1. α-aluminum oxide, F replacing O (F_O), charge 0, spin 1/2, about C2 symmetry, nucleus: Al with 1 F at 1.78 Å and 5 O at 1.85 to 1.97 Å, 2.96 Å from the atom with the most spin, mean of 2 alike: r²SCAN on HSE06 geometries (remark: this charge is never the stable one) quadrupole coupling eQVzz/h of ²⁷Al -2.68 MHz, net spin on the atom (in its Voronoi cell) 0.008 electrons